| Formula | Space group | Case | Method | Result |
|---|---|---|---|---|
| CsClF2 | C2/m | - | GGA-PBEsol | me* 1.46 m0 |
| BeCN2 | I-4m2 | +4.5% biaxial strain in the (001) plane, other dimensions held | optB86b-vdW | energy relative to the unstrained structure 22.93 meV atom⁻¹; direction-averaged in-plane stress σip (positive for tension) 8.092 GPa |
| scandium copper aluminum silicide (Sc3CuAl3Si2) | P-62m | - | GGA-PBEsol | lowest ω_opt(Γ) (< 0 if imaginary) 155.1 cm^-1; e-ph resistivity at 300 K (I ∥ ab) 25.67 μΩ cm; ρph(300 K) along c 52.07 μΩ cm; dimensionless electron–phonon coupling λel-ph 0.357; mean free path of electrons at 300 K 6.079 nm |
| Y-Ni-Ga compound YNi4Ga | Cmmm | - | r²SCAN | heat of formation -0.47 eV per atom |